amorphous SiO2 with a surface OH concentration of 4.1 × 10¹⁴ cm⁻², etch step (*O)3Si(OH) + HF(g) + H2O(g) → (*O)2SiF(OH) + *OH + H2O(g) (HF breaking the Si-O back bond, with H2O as the proton's relay), at a site where one Si atom starts bonded to O at 1.59, O at 1.61, O at 1.64, O at 1.65 Å, 1.45 nm² cell | RPBE//r2SCAN+rVV10 (remark: r2SCAN+rVV10 missed its lab check on barriers; one patch of a glass that a learned potential made; one site of one small amorphous model; the surface is metastable, as it has a lower form) | activation energy from the adsorbed state 1.44 eV | transition state energy with respect to the separated reactants 0.59 eV | reverse activation energy from the adsorbed products 1.97 eV
H/Si(001)-(2×1), H-covered everywhere but the reaction site, reaction SiHCl3(g) → SiHCl2* + Cl* (dissociative adsorption) at the two atoms of one dimer (bare Si and bare Si), 2.36 nm² cell | RPBE//r2SCAN+rVV10 (remark: r2SCAN+rVV10 missed its lab check on barriers) | activation energy from the adsorbed state 0.27 eV | E_TS relative to separated reactants 0.43 eV | reverse barrier height E_b,rev 1.94 eV | max(E_j − E_i) over all states i and later states j of the reaction path 0.43 eV